B3P2Sb (P3m1) (+0.5% equibiaxial strain in (0001)) was studied in PET-OMat-S (machine-learned potential), where its volume equals 14 Å³ per atom.
Within hybrid DFT (HSE06), NbZr2 (P6/mmm) (at the lattice parameters of HfZr2) is found to have a lowest optical phonon at the zone centre (negative if imaginary) of 30.13 cm⁻¹.
Ca3STe2 (P-3m1) (at the lattice parameters of Sr3STe2) was studied in DFT-PBEsol, where its calculated band gap equals 1.6 eV.
Within CAM-B3LYP, K3In2Br5 (I4/mmm) (+2.25% shear deformation between [110] and [001]) (remark: without LO-TO splitting) is found to have a highest zone-center phonon of 135 cm⁻¹.
MoTa2W3 (Cmm2) was studied in hybrid DFT (HSE06), where its volume equals 16 Å³ per atom.
Within DFT (r2SCAN), YRu2AlSi (I4mm) is found to have a density of states within about 0.2 eV of the Fermi level of 0.301 states/eV per atom, a Drude plasma energy (mean over directions) of 2.166 eV, a Drude plasma energy (in the basal plane) of 2.482 eV, a Drude plasma energy (along c) of 1.326 eV, a resistivity times mean free path, ρλ (mean over directions) of 44.22 10⁻¹⁶ Ω m² and a resistivity times mean free path, ρλ (in the basal plane) of 34.38 10⁻¹⁶ Ω m².
LaNiBN (P4/nmm) was studied in DFT-PBEsol, where its density of states within about 0.2 eV of the Fermi level equals 0.417 states/eV per atom, its shear modulus (Hill average) equals 65.76 GPa, its Young's modulus (Hill average) equals 174.4 GPa, its elastic constant C11 equals 249.3 GPa, its elastic constant C12 equals 109.0 GPa and its elastic constant C13 equals 141.2 GPa.
Nb5Pd (Cmmm) was studied in AM05, where its calculated band gap equals 0.0 eV.
Within hybrid DFT (HSE06), GeSn2 (P3m1) (remark: doubtful: it includes the strain energy of another functional's geometry) is found to have a formation energy of 0.1 eV per atom.
Within DFT-PBEsol, La2Ni2SiAs (P-6m2) (remark: without LO-TO splitting) is found to have a highest zone-center phonon of 318 cm⁻¹.
Within DFT-PBEsol, InGaAlAs3 (C2221) is found to have a hole mass (harmonic mean over directions) of 0.104 m_e, a shear modulus (Hill average) of 35.54 GPa, a Young's modulus (Hill average) of 90.21 GPa, a Poisson's ratio (Hill average) of 0.269 and a Vickers hardness (empirical estimate) of 5.366 GPa.
Within rev-vdW-DF2, 1T-HfSe2 (P-3m1) (-2% uniaxial strain along [0001]) is found to have a volume of 24 Å³ per atom.
Within DFT-PBEsol, WTi3N4 (P3m1) (remark: without LO-TO splitting) is found to have a highest zone-center phonon of 708 cm⁻¹.
Within HISS, Gd3ScO (Pm-3m) (at 4.5 gigapascals) (remark: not the ground state) is found to have a volume of 23 Å³ per atom.
Y2ZnAl (Fm-3m) was studied in DFT (r2SCAN), where its formation energy equals -0.4 eV per atom.
Sb2Se2Te (R-3m) ([11-20] axis strained by -3%, remaining dimensions unchanged) was studied in HSE06+D3(BJ), where its calculated smallest direct gap equals 0.309 eV, its energy relative to the unstrained cell equals 8.171 meV/atom and its uniaxial stress, positive in tension equals -3.287 GPa.
MgO (P4_2/mnm) was studied in DFT (r2SCAN), where its shear modulus (Hill average) equals 41.31 GPa, its Young's modulus (Hill average) equals 111.2 GPa, its elastic constant C11 equals 135.8 GPa, its elastic constant C12 equals 103.6 GPa and its elastic constant C13 equals 103.0 GPa. As measured, MgO (Fm-3m) has a shear modulus of 128 GPa (recommended reference value G0, fully dense). As measured, MgO (rock-salt, Fm-3m) has a Young's modulus of 300 GPa.
Within DFT (r2SCAN), GaAl4N2Sb3 (I-4m2) is found to have a formation energy of -0.2 eV per atom.
MgMnCo2 (P4/mmm) was studied in r2SCAN+rVV10, where its magnetic moment equals 1.0 μB per atom.
Y2CuAl (P4/mmm) was studied in rSCAN, where its volume equals 22 Å³ per atom.
pyrite-type SnO2 (Pa-3) was studied in PBEsol+D3, where its lowest optical phonon at the zone centre (negative if imaginary) equals 72.90 cm⁻¹.
Within PET-OMat-S (machine-learned potential), InTiAl2Sb4 (I-4) is found to have an elastic constant C44 of 19.28 GPa, a Poisson's ratio (Hill average) of 0.348, a longitudinal speed of sound in a polycrystal of 3.844 km/s, a transverse speed of sound in a polycrystal of 1.858 km/s and an elastic Debye temperature of 195.3 K.
InAl4As4Sb (Imm2) was studied in DFT-PBEsol, where its bulk modulus equals 64 GPa.
Within DFT-PBEsol, Pb4CdSTe4 (R-3m) ((0001) plane strained biaxially by +1.6%, remaining dimensions unchanged) is found to have a lowest optical phonon at the zone centre (negative if imaginary) of 28.05 cm⁻¹.